Simulation summary

PBEsol+SOC run on FeB-type LaSi finished: mean density of states in a window of roughly ±0.2 eV centred on E_F = 0.897 states/eV per atom
PBEsol run on Ag₄BaGe₂Si₂Sr (space group Amm2) finished: mean density of states in a window of roughly ±0.2 eV centred on E_F = 0.344 states/eV per atom
r2SCAN+D3(BJ) run on Pt₂SSe₅Ta (space group P3m1), under 1 GPa pressure finished: mean density of states in a window of roughly ±0.2 eV centred on E_F = 0.257 states/eV per atom
SOGGA run on TiMoGe2Si2 (space group Amm2), +1% uniaxial strain along [001] finished: mean density of states in a window of roughly ±0.2 eV centred on E_F = 0.416 states/eV per atom, strain energy = 1.364 meV per atom, stress along the uniaxial loading direction (positive for tension) = 3.205 GPa
r2SCAN run on NiAs-type AlP (space group P6₃/mmc) finished: mean density of states in a window of roughly ±0.2 eV centred on E_F = 0.126 states/eV per atom
HSE03+SOC run on Ti4TaV3Mn2 (space group Amm2), +3% uniaxial strain along [100], other dimensions held finished: mean density of states in a window of roughly ±0.2 eV centred on E_F = 0.891 states/eV per atom
TPSS run on Ni₃Sn₄ (space group C2/m), under 10 GPa pressure finished: mean density of states in a window of roughly ±0.2 eV centred on E_F = 0.365 states/eV per atom
PBEsol run on MoO₄W (space group Cmmm), uniaxially strained by -2.25% along [001] finished: mean density of states in a window of roughly ±0.2 eV centred on E_F = 0.256 states/eV per atom, direction-averaged Drude plasma frequency = 4.061 eV, ρ_0λ averaged over transport directions = 16.80 10⁻¹⁶ Ω m², stress along the uniaxial loading direction (positive for tension) = -10.46 GPa
BLYP run on Ag₃AsSe₄ (space group P4̄3m) (remark: doubtful) finished: mean density of states in a window of roughly ±0.2 eV centred on E_F = 0.614 states/eV per atom
WC run on Nb (space group Fddd), +1.5% biaxial strain in the (010) plane, other dimensions held finished: mean density of states in a window of roughly ±0.2 eV centred on E_F = 1.144 states/eV per atom, mean Fermi speed = 5.416 10⁵ m/s
HSE06 run on Al₂Ni₃Ta (space group P4/mmm) finished: mean density of states in a window of roughly ±0.2 eV centred on E_F = 0.505 states/eV per atom
AM05 run on WCo3Al2 (space group P4/mmm), +1.5% biaxial strain in the (001) plane finished: mean density of states in a window of roughly ±0.2 eV centred on E_F = 0.511 states/eV per atom, strain energy = 6.540 meV per atom, ⟨σ_∥⟩ (tension positive) = 5.938 GPa